Computed values

PBEsol gives NaFeAlH6 (P312, trigonal) ((0001)-plane biaxial strain: +0.75%) a ΔE vs. the undeformed cell of 0.399 meV per atom and an average in-plane stress (σxx + σyy)/2 (tensile > 0) of 1.307 GPa.

MACE-MPA-0+D3(BJ) (machine-learned potential) predicts that Ba2BiTaO6 (Amm2, orthorhombic) has an atomic volume of 17 A^3/atom.

PBEsol gives Ti2HfMoC4 (C2/m) (remark: without LO-TO splitting) a highest phonon wavenumber at q = 0 (without LO–TO splitting) of 715 1/cm.

r2SCAN gives Hf2Ti6SiGe3 (C2, monoclinic) a mass density of 7.338 g/cm3, a mean nearest-neighbor separation of 2.635 Å, an a-axis length of 8.976 Å, a unit-cell parameter b of 8.805 Å, a lattice constant c of 5.098 Å and a β (conventional cell) of 90.03 degrees.

BLYP predicts that CoPd5 (P-62m, hexagonal) (UUD spin structure) has an electronic DOS in a window of about ±0.4 eV centered on the Fermi energy of 1.652 states/eV per atom, a spin polarization around the Fermi energy of -17.49 %, a largest atomic spin magnetic moment of 2.259 Bohr magnetons and an energy relative to the state initialized with parallel spins of 67.16 meV per Co atom.

PBEsol predicts that Nb3NiO8 (Cm, monoclinic) (in the unit cell of V3NiO8) (remark: doubtful: a control may not isolate what it is meant to, or may not be quite as described) has a magnetization M of 0.1 μB/atom.

r2SCAN predicts that LiS (F-43m, cubic) has a heat of formation of -0.4 eV/atom.

r2SCAN gives Mn6O (P-31m, trigonal) (ε_[11-20] = -0.75%, uniaxial) an electronic DOS in a window of about ±0.2 eV centered on the Fermi energy of 1.037 states/eV per atom, a ΔE vs. the undeformed cell of 0.537 meV per atom and a σ_uniaxial (tensile > 0) of -2.193 GPa.

PET-MAD-S 1.6 (machine-learned potential) gives Sr4Zr3O10 (I4/mmm, tetragonal) (+2% uniaxial deformation along [110], cell otherwise fixed) a ΔE vs. the undeformed cell of 4.435 meV per atom and a σ_uniaxial (tensile > 0) of 4.701 GPa.

PBEsol predicts that phenacite-type Zn2GeO4 (ε_[0001] = -2%, uniaxial) has a ΔE vs. the undeformed cell of 2.732 meV per atom and a σ_uniaxial (tensile > 0) of -3.273 GPa.

r2SCAN gives Ba3TiO5 (P-43m, cubic) (remark: doubtful) a mh* (harmonic average over directions) of 1.163 m₀.

SCAN predicts that WCr2PtN (P4/mmm, tetragonal) has a magnetization M of 0.0 μB/atom.

rev-vdW-DF2 predicts that P2S3 (Pnma) has an atomic volume of 20 A^3/atom.

r2SCAN gives MnPt4CoNi3 (Imm2, orthorhombic) ((001) in-plane biaxial strain of +3%, no out-of-plane cell relaxation) a magnetization M of 1.1 μB/atom.

HSE06+D3(BJ) predicts that C8H4N2S2 (P2_1/c, monoclinic) (at a pressure of 6 GPa) has a calculated Eg of 3.3 eV.

r2SCAN predicts that CaAg2SnSe4 (I-42m, tetragonal) has an average electron effective mass of 0.17 m₀.

r2SCAN gives Nb2Os3Co (R-3m, rhombohedral) an electronic DOS in a window of about ±0.2 eV centered on the Fermi energy of 0.955 states/eV per atom.

MACE-MPA-0 (machine-learned potential) gives VPtGa (Cmcm) (-3% uniaxial strain along [010]) a ΔE vs. the undeformed cell of 7.170 meV per atom and a σ_uniaxial (tensile > 0) of -5.727 GPa.

HSE06 predicts that Y4Au2ZnGa (R-3m, rhombohedral) has a heat of formation of -0.7 eV/atom.

PBEsol predicts that ordered TiP0.5Sb0.5 (P6_3/mmc, hexagonal) (ε_[11-20] = +1%, uniaxial) has an optical reflectivity at a wavelength of 589 nm of 41.95 %, a 589 nm refractive index of 3.135, an extinction coefficient k at 589 nm of 2.122, a 193 nm refractive index of 1.642 and an extinction coefficient k at 193 nm of 2.451.

MS0 gives Pd3NiZn2 (P4/mmm, tetragonal) a magnetization M of 0.2 μB/atom.

LDA predicts that BaPtP6 (C2/m, monoclinic) (remark: doubtful: it includes the strain energy of another functional's geometry) has a heat of formation of -0.5 eV/atom.

PBEsol gives Al5NAs3Sb (Cm, monoclinic) an electronic DOS in a window of about ±0.2 eV centered on the Fermi energy of 0.061 states/eV per atom.

PET-OMat-S+D3(BJ) (machine-learned potential) gives ordered Rb0.8K0.2I (Immm, orthorhombic) a B0 of 12 GPa.